Computed values

CaGaNO in #29 by DFT-PBEsol (remark: doubtful) => reflectance at 589 nm 16.37 %, extinction coefficient at 589 nm 0.086
GaSiTi₆ in #187 by DFT (LDA) => reflectance at 589 nm 58.72 %, refractive index at 589 nm 3.542, extinction coefficient at 589 nm 3.701, refractive index at 193 nm 1.808, extinction coefficient at 193 nm 2.401
Al in #205 by WC => reflectance at 589 nm 94.46 %, refractive index at 589 nm 0.753, extinction coefficient at 589 nm 7.159, refractive index at 193 nm 0.086, extinction coefficient at 193 nm 2.160; vs experiment: Al (Fm-3m): refractive index = 1.3 (at 620 nm)
Ta₅V₃ in #123 by DFT-PBEsol (remark: doubtful: two programs disagree under PBEsol) => reflectance at 589 nm 50.03 %, refractive index at 589 nm 3.206, extinction coefficient at 589 nm 2.824